Q: What does transition-state theory on ωB97M-V//r²SCAN+rVV10 give for the reaction Ru(EtCp)* + H2 → RuH* + EtCpH on amorphous HfO2 carrying chemisorbed O-Ru(EtCp)* (from Ru(EtCp)(dmpd) + O-H*, Hdmpd eliminated), 6.7 OH per nm² (1.19 nm² supercell, gas pressure 10 Pa) (remark: not checked against measurements; from a constrained structure, not a true saddle; one patch of a glass that a learned potential made; the reference surface relaxed to a lower form; with estimated vibrations)?
A: The Arrhenius activation energy for reaction from the adsorbed state (250 °C) is 0.82 eV, the log10 of the rate constant from the adsorbed state in s⁻¹ at 250 °C is 5.0 and the log10 of the reactive sticking probability at 250 °C is -27.1.